First-principles data

formula, case, functional, remark, result
am-Al2O3 with a surface OH concentration of 7.2 per nm², "P atom (in Cl2P; bonded to 2 Cl, and to O of the surface) of reacted PCl3 (split into Cl2P (on O) and HCl (with H from the slab, with no bond to the surface)), θ = 0.90 nm⁻²", r²SCAN ΔSCF on r²SCAN+rVV10 geometries, "not checked against measurements; one small patch, and a learned potential made the glass; the surface is metastable, as it has a lower form; other products may be lower", "P 2p3/2 XPS peak shift in binding energy, referenced to P with 3 bonded Cl neighbours in PCl3 vapour -1.83 eV; P 2p3/2 CLS in the initial-state approximation, relative to P bonded to 3 Cl in an isolated PCl3 molecule -1.04 eV; screening contribution to the P 2p3/2 binding energy shift with respect to P bound to 3 Cl atoms in gaseous PCl3 -0.79 eV"
"bare cubic TaN(100), distorted", "P atom (bonded to 3 H, and to Ta of the surface) of intact adsorbed PH3, coverage 0.65 per nm²", r²SCAN ΔSCF on r²SCAN+rVV10 geometries, "not checked against measurements; the thin slab distorts; the surface is metastable, as it has a lower form; the slab is probably too thin, so it may be 0.4 eV off", "P 2p3/2 CLS relative to P coordinated to 3 H in an isolated PH3 molecule, with the pre-adsorption surface work function added -1.91 eV; initial-state P 2p3/2 binding energy shift (vs. P bound to 3 H in gaseous PH3, work function of the adsorbate-free surface added) 1.39 eV; core-hole relaxation component of the phosphorus 2p3/2 binding energy shift relative to P bonded to 3 H in an isolated PH3 molecule, vacuum-aligned by adding the work function of the adsorbate-free slab -3.30 eV"
bare monoclinic HfO2(-111), "P atom (bonded to 3 H, and to Hf of the surface) of intact adsorbed PH3, coverage 0.76 per nm²", PBEsol ΔSCF on r²SCAN+rVV10 geometries, not checked against measurements, "P 2p3/2 XPS peak shift in binding energy, referenced to P with 3 bonded H neighbours in PH3 vapour -0.46 eV"
bare Cu(111), "P atom (bonded to 3 C, and to Cu of the surface) of intact adsorbed PMe3, coverage 1.14 per nm²", PBEsol ΔSCF on r²SCAN+rVV10 geometries, not checked against measurements, "core-level P 2p3/2 binding-energy shift (relative to P bonded to 3 C in gaseous PMe3, after adding the adsorbate-free surface's work function) -0.12 eV"